Simulation summary

SiC (silicon carbide) (#186), Ni_i at the 30° Si-core Shockley partial in the basal plane, 4H polytype, Burgers vector 1/3⟨1-100⟩, line along ⟨11-20⟩, glide plane (0001), core structure: glide set, with its core atoms paired along the line, one defect per 12.3 Å of line by HSE06 on r2SCAN geometries (remark: the same calculation in r2SCAN missed its lab check in Si) -> binding energy to the dislocation (positive = attractive) for a mid-gap Fermi level, charge state +1 at the core and 0 in the bulk 1.36 eV, defect–dislocation binding energy for q = +1, positive for attraction 2.23 eV, defect–dislocation binding energy for q = 0, positive for attraction 1.17 eV
Ru (ruthenium) (#194), In substituting for Ru at an ⟨a⟩-type edge dislocation on the prismatic plane, Burgers vector 1/3⟨11-20⟩, line along [0001], glide plane (1-100), one defect per 8.5 Å of line by r2SCAN on PBEsol geometries (remark: this method missed its lab check in other metals) -> binding energy to the dislocation (positive = attractive) 2.09 eV
Si (silicon) (#227), interstitial N at the perfect 60° dislocation, Burgers vector 1/2⟨110⟩, line along ⟨110⟩, glide plane (111), core structure: glide set, with a 5/7 ring and its core atoms paired along the line, one defect per 15.4 Å of line by HSE06 on r2SCAN geometries (remark: the same calculation in r2SCAN missed its lab check) -> E_b to the dislocation (E_b > 0 attractive), E_F − E_VBM = 0.23 eV 1.78 eV, E_b to the dislocation (E_b > 0 attractive), E_F − E_VBM = 0.73 eV 1.90 eV
Al (Fm-3m), Hf on Al's site at the 1/2⟨110⟩ 60° dislocation, Burgers vector 1/2⟨110⟩, line along ⟨110⟩, glide plane (111), one defect per 8.5 Å of line by RPBE on PBEsol geometries (remark: the same calculation in r2SCAN missed its lab check) -> binding energy to the dislocation (positive = attractive) 0.15 eV
Mo (molybdenum) (#229), Mo-site Zn at an edge dislocation with b ∥ ⟨100⟩, Burgers vector ⟨100⟩, line along ⟨011⟩, glide plane (011), one defect per 8.9 Å of line by RPBE on PBEsol geometries (remark: the same calculation in r2SCAN missed its lab check in other metals) -> binding energy to the dislocation (positive = attractive) 1.08 eV
W (tungsten) (#229), substitutional Si (W site) at the mixed-character 1/2⟨111⟩ dislocation with 71° between line and Burgers vector, Burgers vector 1/2⟨111⟩, line along ⟨111⟩, glide plane (110), one defect per 8.2 Å of line by RPBE on PBEsol geometries (remark: the same calculation in r2SCAN missed its lab check) -> binding energy to the dislocation (positive = attractive) 1.36 eV
Ir (iridium) (#225), substitutional Bi on the Ir site at the 1/2⟨110⟩ edge dislocation, Burgers vector 1/2⟨110⟩, line along ⟨112⟩, glide plane (111), one defect per 9.4 Å of line by RPBE on PBEsol geometries (remark: the same calculation in r2SCAN missed its lab check in other metals) -> binding energy to the dislocation (positive = attractive) 2.61 eV
GaN (gallium nitride) (#186), substitutional Sn on the Ga site at a pure-screw threading dislocation (b = c), Burgers vector [0001], line along [0001], lowest core structure found, one defect per 10.4 Å of line by HSE06 on r2SCAN geometries (remark: the same calculation in r2SCAN missed its lab check in Si) -> defect–dislocation binding energy for q = +1, positive for attraction 0.50 eV
Nb (niobium) (#229), substitutional Ag on the Nb site at the 1/2⟨111⟩ edge dislocation, Burgers vector 1/2⟨111⟩, line along ⟨112⟩, glide plane (110), one defect per 8.0 Å of line by PBEsol (remark: the same calculation in r2SCAN missed its lab check in other metals) -> binding energy to the dislocation (positive = attractive) 0.07 eV
Rh (rhodium) (#225), Al solute substituting for Rh at the 60° dislocation with Burgers vector 1/2⟨110⟩, Burgers vector 1/2⟨110⟩, line along ⟨110⟩, glide plane (111), one defect per 8.0 Å of line by r2SCAN on PBEsol geometries (remark: this method missed its lab check in other metals) -> binding energy to the dislocation (positive = attractive) 0.20 eV
Ge (germanium) (#227), Si substituting for Ge at the 30° Shockley partial, Burgers vector 1/6⟨112⟩, line along ⟨110⟩, glide plane (111), core structure: glide set, with its core atoms paired along the line, one defect per 16.1 Å of line by r2SCAN (remark: this method missed its lab check in Si) -> defect–dislocation binding energy for q = 0, positive for attraction 0.05 eV
GaAs (F-43m), Si on Ga's site at the As core of the 30° Shockley partial, Burgers vector 1/6⟨112⟩, line along ⟨110⟩, glide plane (111), core structure: glide set, with its core atoms paired along the line, one defect per 16.0 Å of line by HSE06 on r2SCAN geometries (remark: the same calculation in r2SCAN missed its lab check in Si; includes the potential of a charged line, which depends on the cell) -> defect–dislocation binding energy for q = +1, positive for attraction 0.08 eV